Formula & Symmetry & Case & Functional & Remark & Computed band gap [eV] \\
\hline
W3MoSe4Te4 & Pmm2 & +3% biaxial strain in the (010) plane, other dimensions held & mBJ & - & 0.72 \\
CuScSTe & #25 & uniaxial strain ∥ [001]: -1% & HSE06 & doubtful: the gap is so narrow that the bands may be crossed or inverted & 0.14 \\
Mo4S5Te3 & Pm & +1% uniaxial strain along [010] & HSE06@PBE & - & 0.67 \\
GeSc2Se2Te2 & #119 & - & PBE & - & 0.43 \\